DFT results

compound  symmetry  system  theory  remark  result
β-phase Si3N4 (0001) surface with areal densities of 6.0 NH2/nm² and 6.0 NH/nm²  -  band of the Si-N stretch of NH2 bonded to Si (mixed with the motion of the slab's own bonds; 2 modes per cell) at the reacting site before the step N-H* + Hf(MeCp)2Me(OMe) → N-Hf(MeCp)2(OMe)* + CH4, simulation cell of 1.5 nm²  PBEsol  not checked against measurements; rough, from few k-points  infrared intensity (per cell, summed over both in-plane directions) 200 km/mol
the aqueous equilibrium [MoO4]²⁻ + C2H6O2 ⇌ [MoO3(C2H4O2)]²⁻ + H2O  -  ligand, in any protonation state: ethylene glycol  LC-ωPBE-D3(BJ)/SMD//B3LYP-D4 with no outer waters  not checked against measurements, and ωB97M-V/SMD's mean absolute error on binding constants is 8.1 log units  log10 of the equilibrium constant at 25 °C -7.2
amorphous phase of In-Ga-Zn-O with 1:2:1 cation stoichiometry  -  O atom (bonded to 1 Ga and 2 Zn at 1.88 to 1.95 Å), quenched structure 4, no defects  r2SCAN  such values missed their lab check; a learned potential made the glass  quadrupole coupling C_Q of ¹⁷O 4.97 MHz; field-gradient asymmetry η 0.32
pristine NiAl(110)  -  P atom (bonded to 2 Ni and 2 Al of the surface) of reacted PCl3 (split into P (on Al and Ni) and 3 × Cl (on Al and Ni)), surface coverage 1.08 nm⁻²  RPBE ΔSCF on r2SCAN+rVV10 geometries  not checked against measurements; other products may be lower  core-level P 2p3/2 binding-energy shift (relative to P bonded to 3 Cl in gaseous PCl3, after adding the adsorbate-free surface's work function) -7.04 eV
amorphous In-Ga-O with In:Ga = 2:1  -  In atom (bonded to 6 O; 3.98 Å from the defect) at interstitial H (charge -1; as a hydroxyl; nearest metals Ga at 2.4 Å, In at 2.4 Å, Ga at 2.4 Å, In at 2.7 Å and Ga at 2.7 Å)  HSE06 on r2SCAN geometries  such values missed their lab check, which had only other elements; a learned potential made the glass; the structure isn't a minimum in HSE06; metals trap two of the electrons, and in HSE06 such forms are almost never as stable as charge +1  quadrupole coupling C_Q of ¹¹⁵In -90 MHz
CH3CH(CH3)O ligand loss from Al(CH3CH(CH3)O)(CH3)2* to give Al(CH3)2* and CH3CH(CH3)O* on aluminum-terminated γ-TiAl(110)  -  -  harmonic transition-state theory on r2SCAN+rVV10//rev-vdW-DF2  the same calculation in rev-vdW-DF2 missed its lab check on barriers; the slab's lower magnetic state isn't used  log10 of the forward rate constant in s⁻¹ (200 °C) 3.8; log10 of the forward rate constant in s⁻¹ (300 °C) 5.5; log10 of the forward rate constant in s⁻¹ (400 °C) 6.7; log10 of the backward rate constant in s⁻¹ (300 °C, per site at unit coverages) 9.1; log10 of the reaction probability per collision from the gas (300 °C) 0.0
zinc monoxide  P6_3mc  wurtzite-type, stretched along [0001] with transverse and shear stresses relaxed to zero  r2SCAN  -  transverse strain (along [2-1-10], at 15% tensile strain) -3.8 %; transverse strain (along [2-1-10], at 16.6% tensile strain) -3.7 %; transverse strain (along [2-1-10], at 17.5% tensile strain) -3.4 %; transverse strain (along [2-1-10], at 18.1% tensile strain) -3.3 %; transverse strain (along [2-1-10], at 18.8% tensile strain) -2.6 %; transverse strain (along [2-1-10], at 20% tensile strain) 0.9 %
Mo  Im-3m  V on Mo's site at the 1/2⟨111⟩ 71° mixed dislocation, Burgers vector 1/2⟨111⟩, line along ⟨111⟩, glide plane (110), one defect per 8.1 Å of line  PBEsol  -  distance from V to its nearest atom (at the core) 2.39 Å; Löwdin charge of V (at the core) 0.27 e; distance of its best site from the core's centre 1.3 Å; excess Voronoi volume of its best site in the clean core -3.4 %